DFT results

r2SCAN predicts that Cd3S2Se in No. 71 (at 1.5 GPa) (remark: without LO-TO splitting) has a highest Γ-point phonon frequency of 250 cm^-1.